First-principles data

Calculations on CrPtGeO6 (space group P42nm) with r2SCAN meta-GGA yield a shortest Ge–O bond length of 1.88 Å, a shortest Cr–O bond length of 1.91 Å and a shortest Pt–O bond length of 1.97 Å.
With r2SCAN meta-GGA, we obtain for Ba2AgO2Cl2 (space group I4/mmm) an Ag 4d partial density of states at the Fermi level per eV per Ag atom of 0.26, a Ba 5d partial density of states at the Fermi level per eV per Ba atom of 0.006, an O 2p partial density of states at the Fermi level per eV per O atom of 0.16 and a Cl 3p partial density of states at the Fermi level per eV per Cl atom of 0.008.